Within SCAN, an atomically thin sheet of molybdenum sulfide selenide is found to have a calculated direct gap Eg,dir of 1.651 eV. SrAl₂SnO₆ (strontium aluminum tin oxide) [I4̄2m] was studied in LAK, where its hole effective mass mh* harmonically averaged over directions equals 1.304 m0.